HSE06 gives a Ca dopant on a Hf site in baddeleyite-type HfO2 a distance from the Ca atom to its nearest neighbour, O (charge -2) of 2.19 Å and a displacement of the Ca atom from the lattice site (charge -2) of 0.05 Å.

HSE06 + transition-state theory with a kT/h prefactor predicts that a Ga dangling-bond centre with two As and one O neighbours near the interface of Al2O3 and cation-terminated In0.5Ga0.5As(001) (0.5 Å into the In0.5Ga0.5As from interface 1, the upper cation-terminated (001) face of In0.5Ga0.5As against Al2O3, total charge 0, reaction: Ga• + H2O → Ga-OH + H) (remark: one path at one site in one model; the dangling bond's spin starts on another atom; the released atom ends up bonded, not free; the reactants have a lower arrangement; not checked against measurements) has a log10 of the zero-point-corrected forward rate per second (at 125 °C) of 1.6 and a log10 of the zero-point-corrected forward rate per second (at 400 °C) of 6.5.

HSE06 ΔSCF on r²SCAN+rVV10 geometries predicts that a Si atom (in ClHSi; bonded to H and Cl, and to 2 O of the surface) of the adsorbed product of the step O-H* + O-SiHCl2* → (O)2SiHCl* + HCl (earlier: SiHCl3 binds at O-H and loses Cl as HCl) on amorphous InGaZnO4 bearing 6.9 OH groups per square nanometer (surface coverage 0.86 nm⁻²) (remark: its lab check passed, but had no case like this; one small patch, and a learned potential made the glass; the surface is metastable, as it has a lower form; the product may have lower forms) has a core-level Si 2p3/2 binding energy (from the vacuum level of the adsorbate-free surface, calibrated to one measured line) of 106.96 eV.

r²SCAN predicts that interstitial N in a stack of monoclinic HfO2(001) between TaC(001) electrodes (2.0 Å from the electrode's outer plane at interface 1, 7.5×10¹³ per cm²) (remark: one site in one model; the defect moves or rebonds away from this site; not checked against measurements) has a formation energy at the electrode's Fermi level (against N2 molecules) of -2.17 eV.

B2GP-PLYP-D3(BJ)//ωB97X-D3(BJ) gives gaseous NF (name: nitrogen monofluoride) (remark: not checked against measurements) a vertical ionization energy of 12.74 eV, an adiabatic ionization energy of 12.30 eV, an adiabatic electron affinity of 0.16 eV and an anion vertical detachment energy of 0.52 eV.

r²SCAN+rVV10//rev-vdW-DF2 gives Ti(N(CH3)2)Cp adsorbed on Si-terminated C49-TiSi2(021) (axes a < c < b) (remark: the same calculation in rev-vdW-DF2 missed its lab check; some starts fell apart, so it may be short-lived) a formation energy (against Ti(s), CH4(g), NH3(g) and H2(g)) of 5.04 eV.

RPBE//rev-vdW-DF2 gives the reaction AlH(Cp)* → Al(Cp)* + H* on Al-terminated γ-TiAl(110) (remark: this method puts whole depositions too far uphill) a reaction energy (each species adsorbed separately) of -0.49 eV.

harmonic transition-state theory on r²SCAN+rVV10//rev-vdW-DF2 predicts that the reaction PH* → H* + P* on Si-terminated NiSi2(111) (remark: the same calculation in rev-vdW-DF2 missed its lab check on barriers) has a log10 of the forward rate constant in s⁻¹ (200 °C) of 12.0, a log10 of the forward rate constant in s⁻¹ (300 °C) of 12.2, a log10 of the forward rate constant in s⁻¹ (400 °C) of 12.3 and a log10 of the backward rate constant in s⁻¹ (300 °C, per site at unit coverages) of 7.4.

rev-vdW-DF2 predicts that the dissociation step *MoO2(C2H4)F → *MoO2F + *C2H4 on the (110) facet of Mo (remark: this method missed its lab check) has an activation barrier from the adsorbed reactant of 0.53 eV.

rev-vdW-DF2 predicts that the band of the Cu-S stretch of S bonded to C and two Cu (mixed with the skeletal bend at S bonded to C and two Cu; skeletal bend at CH2 bonded to C and S; one mode per cell) at the reacting site after the step EtSH → SEt* + H* (EtSH dissociates at a bond to H) on bare (111)-oriented Cu (computational cell 0.9 nm² in area) (remark: not checked against measurements; the product may have lower forms) has an infrared intensity (per cell, field normal to the surface) of 1.6 km/mol.

a collision-limit estimate on r²SCAN-D4//PBE0-D3(BJ) predicts that the gas-phase reaction Fe(CO)4(SMe2) → Fe(CO)4 + Me2S (remark: not checked against measurements; a ground state's spin is unsure) has a log10 of an upper bound on the high-pressure rate constant in s⁻¹ (200 °C) of 4.8, a log10 of an upper bound on the high-pressure rate constant in s⁻¹ (300 °C) of 7.4 and a log10 of an upper bound on the high-pressure rate constant in s⁻¹ (400 °C) of 9.3.

HSE06-D3//r²SCAN+rVV10 gives GaMe3 adsorbed on AlN(0001), with NH2 on three in four of the top Al atoms and NH3 on the rest (molecularly adsorbed at 1.00 per nm²) (remark: not checked against measurements; the slab has an unscreened polarization field) an adsorption energy (negative if bound) of -0.83 eV.